Calculated properties

Within DD-PBE0 on HSE06 geometries, Ni replacing Ti in rutile (titania) (charge -2, spin 1, about D2h symmetry, nucleus: Ti with 6 O at 1.87 to 2.01 Å, 2.9 Å from the atom with the most spin, mean of 2 alike) is found to have a spin-up minus spin-down electron count in the atom's Voronoi cell of 0.001 electrons. Within DFT (r2SCAN), F in an interstitial position in moly disilicide (I4/mmm) (most favorable position, F surrounded by 1 Si and 1 Mo atoms) is found to have a Bader charge on F of -0.97 e and a volume of the F atom's Bader basin of 8.3 Å^3. Within RPBE//rev-vdW-DF2, HI* + F* → HF* + I* on Ru(0001) (11.8 F/nm² precoverage) (slab area 1.02 × 10⁻¹⁴ cm² per cell) (remark: the barrier may be far too high, as the top wasn't joined to the reactant; a lower path, on which other bonds change too, may exist; no saddle, as the path falls straight to the products) is found to have a top of the proposed energy profile, referenced to the individually adsorbed reactants of 0.60 eV. Within r2SCAN+rVV10, a bilayer of MoSSe (S-Mo-Se from the bottom) on MoSSe (Se-Mo-S from the bottom) in AbA BcB stacking (at +2% biaxial strain, sites lettered from the bottom, anions in capitals) (remark: not checked against measurements) is found to have a valence-band maximum (VBM) at Γ vs. vacuum above the slab of -4.828 eV, a layer 1 contribution to the VBM (layers counted from the bottom) of 47 %, a layer 2 contribution to the VBM (layers counted from the bottom) of 53 %, a conduction band minimum at K relative to the top vacuum level of -4.221 eV, a wavefunction weight on layer 1 from the bottom at the conduction band edge Ec of 100 % and a wavefunction weight on layer 2 from the bottom at the conduction band edge Ec of 0.00 %. the aqueous cleavage of the Ga-N bond of Ga(NH2)2(NH3)-NHGa(NH2)2(NH3) (a cluster model of GaN) by HF (3 further explicit waters, etchant at 1 mol/L, a path on which the metal first binds the new group) was studied in ωB97M-V/C-PCM//B3LYP-D4 (remark: this method missed its lab check; the metal has fewer neighbors than in many solids, so may react far more easily than its film; the metal may hold too few waters; ωB97M-V's barriers on metals are below measured ones; forms with a further bridge, which can be much lower, were left out), where its largest free energy barrier at 25 °C measured from the reactants or any preceding minimum equals 65.6 kJ mol⁻¹ and its log10 of the reaction rate per bond in 1/s from the Eyring equation at 25 °C with 1 M etchant equals 1.3. A knocked-on antimony atom in antimony tritelluride (tetradymite, CN = 6 (Te), 140-atom cell, T = 0 K, r2SCAN+rVV10 cell parameters, knock-on direction ≈3° off [0001̄] and 49° off the line to a bonded neighbour, straight path missing the Sb atom 4.0 Å ahead by 2.3 Å, E_PKA = 5.76 eV, single trajectory) was studied in r2SCAN molecular dynamics, where its final count of defect atoms (interstitials + shifted atoms + antisites) equals 1, its number of same-species replacements equals 0.00 and its final distance of the primary recoil atom from its original lattice site equals 2.5 Å. Within DD-PBE0 on HSE06 geometries, substitutional N paired with substitutional N in diamond (carbon) (charge state +1, total spin 1/2, approximate point group D3d (-3m)) is found to have a total spin population on the C atoms of 0.16 electrons and a total spin population on the N atoms of 0.84 electrons. Within r2SCAN+rVV10, a ZrSSe monolayer (S-Zr-Se from the bottom) on SnS₂, the upper layer displaced by 1/6 of the long diagonal of the cell relative to AbC CbA stacking (sites lettered from the bottom, anions upper-case, strained to a shared lattice, AbC AcB at 1/3) (remark: not checked against measurements) is found to have an energy difference relative to the AbC AcB stacking configuration of 37.33 meV per unit cell, an interlayer gap Δz between the interfacial atomic planes of 3.406 Å and a potential step (top vacuum minus bottom vacuum) of -92.4 mV. a single Ge adatom on bare InP(110) was studied in HSE06+D3(BJ)//r2SCAN+rVV10 (remark: not checked against measurements), where its Ead, free-atom reference (negative for exothermic adsorption) equals -2.592 eV. initially bare Cu2O(111), after replacing 7.3 O per nm² by 2 Cl each (1.24 nm² cell) was studied in r2SCAN+rVV10 (remark: a rebuilt layer, which a real surface needn't reach), where its ⟨q_Bader⟩ before modification, surface Cu sites taking up 1 added Cl equals 0.52 e, its average Bader charge on surface Cu atoms with 1 added Cl, after surface modification equals 0.56 e, its mean length of the intact back bonds to Cu, O before the modification (surface Cu bonded to 1 Cl of the added atoms) equals 2.611 Å and its mean length of the intact back bonds to Cu, O after the modification (surface Cu bonded to 1 Cl of the added atoms) equals 2.675 Å. Sr replacing Ga in hexagonal gallium(III) nitride (charge +1, spin 1, about Cs symmetry, nucleus: Ga with 4 N at 1.92 to 1.96 Å, 1.96 Å from the atom with the most spin, mean of 2 alike) was studied in DD-PBE0 on HSE06 geometries, where its nuclear quadrupole coupling constant (NQCC) of gallium-69 equals 22.7 MHz and its spin-up minus spin-down electron count in the atom's Voronoi cell equals -0.007 electrons. Within DFT (PBEsol), the band of the rock of CH3 bonded to In (the lower in wavenumber of 2 such; 2 modes per cell) at the reacting site after the step Hf-O-H* + InMe3 → Hf-O-InMe2* + CH4 (earlier: HfCl4 binds at O-H and loses Cl as HCl, then H2O replaces the grafted group's Cl with OH, releasing HCl (three times)) on hydroxylated (101) face of α-cristobalite SiO₂ with 4.9 OH nm⁻² present as single silanols (computational cell 1.6 nm² in area) (remark: not checked against measurements; noisy force constants; the product may have lower forms; less sure, as it couples to atoms that were held) is found to have a per-cell infrared absorption intensity for light polarized normal to the surface of 7.1 km/mol. the gas-phase dissociation Fe(dmbd)(CO)3 → Fe(CO)3 + dmbd (dmbd: 2,3-dimethylbutadiene) was studied in PBE0-D3(BJ)//ωB97X-D3(BJ) (remark: not checked against measurements; the double hybrid and the other functionals disagree), where its bond strength (BDE, 0 K) equals 2.39 eV. Within HSE06 ΔSCF on r2SCAN+rVV10 geometries, an F atom (bonded to Mo; F-Mo 1.82 Å; one of 4 alike) of intact adsorbed MoF6 on fluorinated monoclinic HfO2(-111), with 18.3 F per nm² (coverage 0.76 per nm²) (remark: its lab check passed, but had no case like this; the surface is metastable, as it has a lower form; a bond of the surface opens; less sure, as electrons probably drifted into a level that the hole pulls down) is found to have a BE(F 1s) relative to E_vac of the surface prior to adsorption (single-line experimental calibration) of 693.21 eV. Vacancy-mediated migration of Ca in AlSc (Pm3̄m) (at a Sc lattice site with a paired Sc vacancy, rich limits bounded by the pure elements or by spontaneously forming vacancies, no competing compounds included) was studied in RPBE on r2SCAN geometries (remark: the same calculation in r2SCAN missed its lab check; the whole cell distorts, so it may depend on the cell's size; an upper bound; diffusion in real samples may be far faster), where its Sc-rich activation energy for diffusion via equilibrium vacancies equals 2.46 eV and its Al-rich activation energy for diffusion via equilibrium vacancies equals 1.59 eV. The reaction Al(CH3)3(g) → Al(CH3)2* + CH3* (dissociative adsorption; Al(CH3)2 goes to the N atom and CH3 to the Al atom) at two top atoms that face each other across a trough (bare Al and bare N) on adsorbate-free AlN(101̄0) (slab model with a 1.23 nm² lateral cell) was studied in RPBE//r2SCAN+rVV10 (remark: not checked against measurements), where its adsorption energy prior to reaction, negative for binding equals -1.69 eV and its reaction energy relative to the separated reactants equals -2.01 eV. thermal ALD of Rh on Rh(111) from [RhCl(PF3)2]2, then H2O2 (doses: 10 Pa for 2 s then 100 Pa for 10 s, with 5 s purges) was studied in a mean-field microkinetic model on rev-vdW-DF2 (worse than guessing on published processes) (remark: this model missed its lab check; no growth of Rh, with solid RhO2 favoured; that may be false, as this functional puts deposition too far uphill), where its net number of Rh atoms deposited per unit area per cycle at 400 °C equals 0.010 atoms/nm². Within r2SCAN+rVV10, the etch step (*Si)SiCl3 + *Ge-Cl → *Si-*Ge + SiCl4(g), where the two that stay were already bonded before the step (SiCl4 leaving, with a neighbour's Cl; once the site has reacted with 2 Cl2) on Cl-covered Si₀.₅Ge₀.₅(100) surface (2×1, 1 Cl on each dimer atom) (starting coordination of the Si site: 3 Cl at 2.05, 2.05, 2.06 Å + 1 Si at 2.46 Å, scissile bond 2.46 Å, A_cell = 1.22 nm²) (remark: not checked against measurements; includes the strain of a crowded layer; may include the relief of strain in an etched pit; one random arrangement of the alloy) is found to have an energy change to the adsorbed products prior to desorption of -0.69 eV. Within r2SCAN+rVV10, the reaction GeCl4(g) + H* → GeCl3* + HCl(g) (exchange with a surface group; the two bonds swap partners) at a surface Ge atom on Ge(001)-(2×1)-H surface (slab model with a 2.56 nm² lateral cell) is found to have a product-state bond length of the newly formed Ge–Ge bond of 2.44 Å. gaseous TaHCl2 (name: dichlorohydridotantalum) was studied in binary-encounter-Bethe (BEB) theory on G0W0 levels//ωB97X-D3(BJ) (remark: not checked against measurements), where its maximum total electron ionization cross section σ_max equals 12.6 Å² and its energy of the electron-impact ionisation cross-section maximum equals 66 eV. Cl on O's site next to La on Al's site in alpha-Al2O3 (R-3c) (charge 0, spin 1/2, about C1 symmetry, nucleus: Al with 6 O at 1.80 to 2.03 Å, 4.9 Å from the atom with the most spin) was studied in DD-PBE0 on HSE06 geometries (remark: this charge is never the stable one; the isotropic part lacks core polarization), where its isotropic component of the aluminum-27 hyperfine interaction equals 36.5 MHz and its ²⁷Al anisotropic hyperfine constant b (A∥ = a + 2b) equals 1.37 MHz. a single adatom of W at a step of type A (square microfacet) on Ir(111) was studied in RPBE (remark: the same calculation in r2SCAN+rVV10 missed its lab check on barriers), where its migration barrier on the upper terrace, by hopping equals 0.634 eV, its activation energy for adatom hopping along the foot of the step equals 1.251 eV, its step-down diffusion barrier via the hopping mechanism, relative to the upper-edge site equals 1.098 eV, its Ehrlich–Schwoebel barrier for hopping (step-descent saddle energy minus terrace saddle energy) equals 0.317 eV, its Eex for descent of the step (from the upper edge) equals 0.562 eV and its step-edge (Ehrlich–Schwoebel) barrier for interlayer exchange, descent saddle minus terrace saddle equals -0.219 eV. A C atom (bonded to O and Co, and to 2 Si and Ti of the surface; one of 4 alike) of intact adsorbed dicobalt hexacarbonyl tert-butylacetylene on bare (001) surface of C54-TiSi₂ (surface coverage 0.64 nm⁻²) was studied in RPBE ΔSCF on r2SCAN+rVV10 geometries (remark: not checked against measurements; the thin slab distorts; the surface is metastable, as it has a lower form; partly dissociated, with a bond stretched by over 18%), where its core-level C 1s binding-energy shift (relative to C bonded to O and Co in gaseous CCTBA, a mean over 6 such atoms, after adding the adsorbate-free surface's work function) equals -4.68 eV. Within PBEsol + harmonic transition-state theory on rescaled r2SCAN geometries and vibrations, N migration by the interstitial mechanism in Mo2C (Pbcn) (at rest N takes a site of C and pushes that atom out, in the fastest direction, along [001], under 1 bar each of NH3 and H2, as if the solution stayed dilute and no compound formed) (remark: not checked against measurements; the lowest interstitial has a host atom off its site, which may take a high barrier to reach; in the undisturbed crystal it would dissolve less, bind to vacancies more strongly and perhaps move faster; one saddle of the network is mostly a move of host atoms, with an assumed prefactor; reaching this path from the most stable site may cost more) is found to have a base-10 logarithm of the permeability in atoms per meter per second at 100 °C of -16.2, a base-10 logarithm of the permeability in atoms per meter per second at 400 °C of 1.6 and a base-10 logarithm of the permeability in atoms per meter per second at 800 °C of 10.0.